{"compound": "ordered Ga₀.₅Al₀.₅IrTe₄", "space_group": "Cm", "method": "r2SCAN+D4", "formation enthalpy [eV/atom]": -0.26}